First-principles data

## ordered KTa0.5Nb0.5O3 (P4mm), (001) biaxial strain, ε_∥ = +1.6%, ε_⊥ = 0
GGA-PBE results
energy difference ΔE with respect to the unstrained lattice: 8.530 meV atom⁻¹
average in-plane normal stress (+ tensile, − compressive): 6.568 GPa

## gold silver indium antimonide AuAg8In2Sb (Amm2), (001) biaxial strain, ε = -1.6%
MACE-MPA-0 (machine-learned potential) results
energy difference ΔE with respect to the unstrained lattice: 2.472 meV atom⁻¹
average in-plane normal stress (+ tensile, − compressive): -1.242 GPa

## monoclinic BiBaO3 (C2/m), [100]–[010] shear strain: +3.38%
PET-OMat-S (machine-learned potential) results
energy difference ΔE with respect to the unstrained lattice: 2.313 meV atom⁻¹
σ_shear: 1.352 GPa

## strontium hafnium titanium oxide Sr3HfTiO7 (I4mm), uniaxially strained by -0.75% along [001]
GGA-PBEsol results
energy difference ΔE with respect to the unstrained lattice: 0.643 meV atom⁻¹
uniaxial stress σ (positive in tension): -1.847 GPa

## ordered ZnS0.2Se0.8 (R3m), (0001) biaxial strain, ε = +0.5%
Stillinger-Weber (force field) results
energy difference ΔE with respect to the unstrained lattice: 0.407 meV atom⁻¹
average in-plane normal stress (+ tensile, − compressive): 0.586 GPa

## ordered SnS1.5Se0.5 (Cm), (100) biaxial strain, ε = -1.5%
PBE+D3(BJ) results
energy difference ΔE with respect to the unstrained lattice: 4.666 meV atom⁻¹
average in-plane normal stress (+ tensile, − compressive): -2.188 GPa

## ordered Ge0.625Si0.375 (P3m1), (0001) biaxial strain, ε = -1.2%
GFN1-xTB (tight binding) results
energy difference ΔE with respect to the unstrained lattice: 3.493 meV atom⁻¹
average in-plane normal stress (+ tensile, − compressive): -2.029 GPa

## Zn5Hg2S6Se (R3m), (0001) biaxial strain, ε = -1.5%
WC results
energy difference ΔE with respect to the unstrained lattice: 3.414 meV atom⁻¹
average in-plane normal stress (+ tensile, − compressive): -1.670 GPa